(201)-oriented monoclinic Ti3V2N5 surface in P2/c / r²SCAN / workfunction 3.57 eV
orthorhombic Mg2PdO4 in Imma / HSE06, with r²SCAN's spin-orbit correction / computed energy gap of the cell's light-absorbing material 2.47 eV
orthorhombic TaCoB2 in Pnma / r²SCAN / bulk elastic modulus 314 GPa
MnF3 in C2/c, element: Mn / r²SCAN+U+V / mean r2SCAN linear-response U 6.23 eV / average metal–ligand intersite Hubbard V from linear response (r2SCAN) 1.54 eV
V3O4 in I4/mmm / r²SCAN / volume per atom 9.8 Å^3/atom
orthorhombic NaYFe2C4 in Amm2 / r²SCAN / bulk elastic modulus 85 GPa
tetragonal Ba6AuScHf2Ge2O18 in I4/mmm / r²SCAN / computed bandgap energy 1.58 eV
orthorhombic YNiNbO5 in Imm2 / r²SCAN+U / net magnetic moment μ 0.00 Bohr magnetons per atom
ZnGe2P2 in P2 / r²SCAN+rVV10 / formation energy per atom -0.21 eV/atom
triclinic Ni2TiO5 in P1 / r²SCAN+U / volume per atom 9.8 Å^3/atom
triclinic CaC2As2 in P-1 / r²SCAN / theoretical density 3.98 g cm⁻³ / energy above the convex hull of competing phases 65 meV per atom / crystal binding energy relative to isolated atoms 5.07 eV/atom / density of states at the Fermi level 0.11 per eV per atom
triclinic FeP3N6 in P1 / r²SCAN+rVV10 / formation energy per atom -0.39 eV/atom